Calculated properties

zincblende SnC by PET-OMat-S+D3(BJ) (machine-learned potential) -> maximum zone-centre vibrational frequency of the computational cell 637.6 cm^-1
GaAl₅P₂As₄ (Cm), neutral As self-interstitial (Asᵢ), vs. pure elements, 36 atoms/cell by PBE -> defect formation energy 3.42 eV
Li4AlGa3C4 (P-43m) by PBEsol (remark: doubtful) -> formation energy 0.05 eV atom⁻¹
MgSnZn₄O₆ (Cm) by LDA -> electron effective mass 0.41 mₑ
ordered Si₀.₅Ge₂.₅N₄ (Pm), neutral N vacancy (VN) (site 1 of 8), vs. pure elements, 28 atoms/cell by r2SCAN -> defect formation energy 2.97 eV
ordered Ge₀.₅Si₀.₅O₂ (C222₁), (1 1 0) surface plane, thickness t = 14.9 Å by PBE+D3 -> ionization energy 8.18 eV
orthorhombic CaBr₂, I dopant on a Br site (IBr), 1 of 16 replaced by LDA (remark: doubtful: it includes the strain energy of another functional's geometry) -> substitution energy 0.67 eV
MoFeP (Pnma), (1 0 0) surface plane, thickness t = 8.8 Å by PBEsol (remark: doubtful) -> near-Fermi-level density of states (DOS, window half-width ≈ 0.2 eV) 1.077 states/eV per atom
NaNCO (R3m), (112̄0) surface plane, thickness t = 8.6 Å by PBEsol -> CBM depth below vacuum 1.61 eV
ordered In₀.₇₅Ga₀.₂₅Se, ultrathin sheet by PBEsol -> average in-plane Young's modulus of the sheet 53.59 N/m, mixing energy relative to isostructural InSe and GaSe sheets 13.09 meV atom⁻¹
WMoN (I4₁md), (1 1 0) surface plane, thickness t = 7.5 Å by PBEsol -> work function 4.34 eV
Hf₃S₄Se₂, Zr dopant on a Hf site (ZrHf) (next to 5 S and 1 Se) in a sheet, 1 of 9 replaced by PW91 -> CBM depth below vacuum 5.16 eV
Hf2TiNiSi4 (Pm) by r2SCAN -> mean separation ⟨d⟩ between titanium and its 8 closest neighbors 2.702 Å, mean separation ⟨d⟩ between hafnium and its 8 closest neighbors 2.746 Å
NbZrTiN₃ (Fmm2) by PBEsol -> near-Fermi-level density of states (DOS, window half-width ≈ 0.4 eV) 0.422 states/eV per atom
δ-MoN (P6₃mc), neutral Mo vacancy (VMo) (site 2 of 2), 32-atom supercell by PBEsol -> mean outward displacement of first-shell atoms from the defect site -0.002 Å, maximum displacement of a host atom from its unrelaxed position 0.121 Å
ordered Hf₀.₅Ti₀.₅Se₂ (C2/m) by r²SCAN+D3(BJ) -> length of lattice vector a 13.77 Å, cell parameter along the b axis 3.654 Å, lattice parameter c 6.326 Å, mass per unit volume 6.364 g cm⁻³, average nearest-neighbor distance 2.585 Å, conventional unit-cell parameter β 117.2 degrees